Simulation summary

[r²SCAN+rVV10] polar o-phase (Pca21) HfO2 (001) film with 6 layers of metal ions and vacuum on both sides, polar axis c, 1×2 cell, with 2 × (OH⁻ added on the positive face and H⁺ added on the negative face), doped with 2 La for Hf and 1 O vacancy per 52 Å² cell, dopants in the outermost cation layer at the polarization's negative face (remark: not checked against measurements; includes a lasting rearrangement of the host): solution energy (hexagonal La2O3 consumed, monoclinic HfO2 formed) = -0.883 eV per La
[LDA on r²SCAN+rVV10 geometries] polar o-phase (Pca21) Hf0.5Zr0.5O2 (100) film with 6 layers of metal ions and vacuum on both sides, polar axis c, Hf and Zr in alternate planes, 1×2 cell, bare, doped with 2 La for Hf and 1 O vacancy per 51 Å² cell, dopants in the outermost cation layer at the face with the lower vacuum level before doping (remark: not checked against measurements; the doped film is only metastable): solution energy (hexagonal La2O3 consumed, monoclinic HfO2 formed) = -0.581 eV per La, vacuum-level offset relative to its undoped value (high-E_vac face minus low-E_vac face, labelled prior to doping) = 1.83 eV
[r²SCAN on r²SCAN+rVV10 geometries] unsupported 6-cation-layer ZrO2 (101) slab cleaved from the tetragonal P42/nmc phase, indexed on a 3.6 × 3.6 × 5.2 Å cell, bare, doped with 1 La for Zr and 1 interstitial H per 45 Å² cell, dopants in the second cation layer (remark: not checked against measurements): E_sol (from H2O and hexagonal La2O3, releasing m-ZrO2) = -0.068 eV per La, change in vacuum-level discontinuity on dopant incorporation (surface near the dopants minus remote surface) = 0.02 eV